First-principles data

Crystal; System; Functional; Remark; Result
clean W(110) surface; "tetrakis(dimethylamido)hafnium adsorbed on a full inhibitor layer of trimethoxy(propyl)silane (bound by Si(nPr)(OMe)3 → SiC5H13O2* + CH2O* + ½ H2; 2.0 per nm²), less one molecule per cell,, 1.48 nm² supercell, gas pressure 10 Pa"; transition-state theory on optB88-vdW//r2SCAN+rVV10; "not checked against measurements; the reference layer relaxed to a lower form; with estimated vibrations"; log10 of the equilibrium fractional coverage by the intact molecule at 250 °C, ignoring reactions -0.7
amorphous SiO2 with 4.1×10¹⁴ OH/cm²; "MoO2Br2 adsorbed on a full inhibitor layer of bis(dimethylamino)dimethylsilane (bound by SiMe2(NMe2)2 + H* → SiC4H12N* + C2H7N; 2.1 per nm²), less one molecule per cell,, 1.45 nm² supercell, gas pressure 10 Pa"; transition-state theory on HSE06-D3(BJ)//r2SCAN+rVV10; "not checked against measurements; one patch of a glass that a learned potential made; the reference layer relaxed to a lower form; the slab has a lower form; with estimated vibrations"; log10 of the equilibrium fractional coverage by the intact molecule at 400 °C, ignoring reactions -7.9
amorphous Al2O3 with 7.2 OH per nm²; "MoO2Cl2 adsorbed on a full inhibitor layer of isopropanol (bound by iPrOH + OH* → C3H7O* + H2O; 3.6 per nm²), 1.11 nm² cell, gas at 10 Pa"; transition-state theory on HSE06-D3(BJ)//r2SCAN+rVV10; "not checked against measurements; one patch of a glass that a learned potential made; the slab has a lower form; with estimated vibrations"; log10 of the equilibrium fractional coverage by the intact molecule at 400 °C, ignoring reactions -10.1
bare Ru(0001); "(cyclopentadienyl)tris(dimethylamido)hafnium adsorbed on a full inhibitor layer of trimethylamine (bound by NMe3 → C3H8N* + ½ H2; 3.2 per nm²), less one molecule per cell,, 1.57 nm² cell, gas at 10 Pa"; transition-state theory on r2SCAN+rVV10; "not checked against measurements; with estimated vibrations"; log10 of the equilibrium fractional coverage by the intact molecule at 250 °C, ignoring reactions -5.8
amorphous Si3N4 surface with 4.3 NH2 nm⁻² and 4.3 NH nm⁻²; bis(acetylacetonato)dioxomolybdenum adsorbed, 2.33 nm² supercell, gas pressure 10 Pa; transition-state theory on rev-vdW-DF2//r2SCAN+rVV10; "not checked against measurements; one patch of a glass that a learned potential made; the slab has a lower form"; log10 of the equilibrium fractional coverage by the intact molecule at 250 °C, ignoring reactions -6.6
bare TiN(100); "tricarbonyl(1,3-cyclohexadiene)ruthenium adsorbed on a full inhibitor layer of butanal (bound by butanal → C4H7O* + ½ H2; 5.6 per nm²), less one molecule per cell,, 1.78 nm² cell, gas at 10 Pa"; transition-state theory on optB88-vdW//r2SCAN+rVV10; "not checked against measurements; its electronic state is in doubt; with estimated vibrations"; log10 of the equilibrium fractional coverage by the intact molecule at 250 °C, ignoring reactions -7.7
bare Mo(110); C6H6 adsorbed, 1.12 nm² cell, gas at 10 Pa; transition-state theory on r2SCAN+rVV10; -; log10 of the equilibrium fractional coverage by the intact molecule at 250 °C, ignoring reactions 0.0
hydroxylated monoclinic ZrO2(-111), with 4.5 bridging OH per nm²; "tricarbonyl(trimethylenemethane)ruthenium adsorbed on a full inhibitor layer of aniline (bound by aniline + OH* → C6H6N* + H2O; 2.3 per nm²), less one molecule per cell,, 1.33 nm² cell, gas at 10 Pa"; transition-state theory on HSE06-D3(BJ)//r2SCAN+rVV10; "not checked against measurements; with estimated vibrations"; log10 of the equilibrium fractional coverage by the intact molecule at 250 °C, ignoring reactions -2.5
clean Cu(111) surface; "methoxo(methyl)bis(methylcyclopentadienyl)hafnium adsorbed on a full inhibitor layer of butylphosphonic acid (bound by BuPO3H2 → PC4H10O3* + ½ H2; 5.4 per nm²), less one molecule per cell,, 1.48 nm² supercell, gas pressure 10 Pa"; transition-state theory on r2SCAN+rVV10; "not checked against measurements; the reference layer relaxed to a lower form; with estimated vibrations"; log10 of the equilibrium fractional coverage by the intact molecule at 250 °C, ignoring reactions -9.9
clean Co(0001) surface; HfI4 adsorbed, 0.84 nm² supercell, gas pressure 10 Pa; transition-state theory on r2SCAN+rVV10; -; log10 of the equilibrium fractional coverage by the intact molecule at 250 °C, ignoring reactions 0.0
amorphous HfO2 with 6.7×10¹⁴ OH/cm²; "MoO2Cl2 adsorbed on a full inhibitor layer of butanethiol (bound by BuSH + OH* → C4H9S* + H2O; 3.3 per nm²), less one molecule per cell,, 1.19 nm² supercell, gas pressure 10 Pa"; transition-state theory on rev-vdW-DF2//r2SCAN+rVV10; "not checked against measurements; one patch of a glass that a learned potential made; with estimated vibrations"; log10 of the equilibrium fractional coverage by the intact molecule at 400 °C, ignoring reactions -6.7